hybrid DFT (HSE06) run on CaAl2ThO6 [Imm2] finished: heat of formation = -3.38 eV atom⁻¹
r2SCAN+rVV10 run on double perovskite LuLiCs₂Cl₆ finished: heat of formation = -2.52 eV atom⁻¹